Calculated properties

Pb2Sn2I3Br5, ultrathin sheet by PET-OMat-S (machine-learned potential) (remark: doubtful: the cells may differ in a second way, such as a distortion that only some of them made, so their differences needn't come from the stated change) => mixing enthalpy ΔH_mix with respect to PbSnBr4 and PbSnI4 in the same 2D structure 1.709 meV per atom
PbSnI2Br2, ultrathin sheet by GGA-PBE => mixing enthalpy ΔH_mix with respect to PbSnBr4 and PbSnI4 in the same 2D structure 4.943 meV per atom
Pb2Sn2I7Br, sheet by GGA-PBEsol => mixing enthalpy ΔH_mix with respect to PbSnBr4 and PbSnI4 in the same 2D structure 1.458 meV per atom